First-principles data

With PBE0-D3(BJ)//ωB97X-D3(BJ), we obtain for gaseous InF2 (name: indium difluoride) (remark: not checked against measurements) a VIE of 10.14 eV, an IE_ad of 9.04 eV, a vertical first electron affinity of 2.66 eV, an AEA of 3.06 eV and a negative-ion vertical detachment energy of 3.40 eV.
Calculations on fcc Ir Σ5 (001) twist grain boundary containing C (one solute per 0.74 nm² of boundary area) with RPBE (remark: only its sign in r2SCAN was checked against measurements) yield a Rice-Wang ΔW$_{sep}$ per solute, most favorable free-surface site on either side of the fracture (< 0 embrittling) of -1.72 eV.